According to SCAN+rVV10, CuAlTe₂ [P-4m2, #115] has a computed smallest direct gap of 1.077 eV. Experimentally, CuAlTe2 (chalcopyrite, I-42d) has a band gap of 2.06 eV (300 K).
At the DD-RSH-CAM level, LuScIn₂N₄ [R-3m, #166] shows a computed smallest direct gap of 2.884 eV.